Relaxed structures from a DFT study of the gas-phase protolysis BBr2NH2 + NH3 → BBr(NH2)2 + HBr

They can include metastable forms and fragments. Learned potentials proposed many of the starting structures.

A free molecule (1 B, 2 Br, 2 H and 1 N atoms, singlet), relaxed in ωB97X-D3(BJ):
6
pbc="F F F"
N 0.302 -0.223 0.746
H -0.282 -0.291 1.564
H 1.275 -0.441 0.889
B -0.198 0.146 -0.489
Br -2.064 0.55 -0.698
Br 0.968 0.26 -2.012

A free molecule (1 B, 1 Br, 4 H and 2 N atoms, singlet), relaxed in ωB97X-D3(BJ):
8
pbc="F F F"
N 1.134 0.514 0.293
H 0.979 1.385 0.772
H 2.1 0.269 0.166
B 0.092 -0.309 -0.17
N -1.278 -0.031 -0.029
H -1.632 0.794 0.425
H -1.985 -0.655 -0.377
Br 0.589 -1.967 -1.078

The reactants' complex (1 B, 2 Br, 5 H and 2 N atoms, singlet), relaxed in ωB97X-D3(BJ):
10
pbc="F F F"
N 0.96 1.014 -0.338
H 1.344 1.648 0.347
H 1.592 0.924 -1.119
B 0.408 -0.237 0.187
Br 1.035 -1.894 -0.785
Br 0.521 -0.414 2.197
N -1.212 -0.263 -0.077
H -1.384 -0.192 -1.079
H -1.63 -1.121 0.275
H -1.635 0.536 0.391
